DFT results

- Y3Sc3RhPbSi (space group P-6, hexagonal): hybrid DFT (HSE06) calculated E_gap 0.0 eV
- Mn7Fe (space group I4/mmm, tetragonal): SevenNet-0 (machine-learned potential) elastic stiffness constant C44 114.2 GPa, Poisson's ratio (Hill) 0.395
- UV2 (space group Fd-3m, cubic): DFT (r2SCAN) lowest zone-center optical phonon frequency (negative if imaginary) 97.72 cm⁻¹
- Na2MnSiSe4 (space group P-4, tetragonal), +1% (100) biaxial strain: evGW0@r2SCAN calculated min. direct gap 3.354 eV